With DFT (r2SCAN), we obtain for N_O-H complex near the a-SiO₂/a-InGaZnO₄ interface (a-InGaZnO₄ side of interface 1, d = 1.3 Å) (remark: one site in one model; one charge is only metastable; the glass itself may hold the carrier; the passivant doesn't stay bonded at the defect; includes a wider rearrangement of the stack; an unsure charge correction; the same calculation in HSE06 missed its lab check) a thermodynamic transition level ε(+6/+5) relative to the valence band maximum of amorphous InGaZnO₄ of 1.56 eV, a thermodynamic transition level ε(+5/+4) relative to the valence band maximum of amorphous InGaZnO₄ of 1.89 eV and a thermodynamic transition level ε(+4/+3) relative to the valence band maximum of amorphous InGaZnO₄ of 1.67 eV.

With TASK, we obtain for N on O's site near the interface of amorphous Al2O3 on amorphous InGaZnO4 (5.2 Å into the amorphous Al2O3 from interface 2, at a site bonded to 3 Al) (remark: one site in one model; the glass itself may hold the carrier; a nearby site is lower; a lower state of another sort isn't counted; includes a wider rearrangement of the stack; not converged with the cell's size; an unsure charge correction; the same calculation in HSE06 missed its lab check) a thermodynamic transition level ε(+5/+4) relative to the valence band maximum of amorphous InGaZnO₄ of 0.61 eV.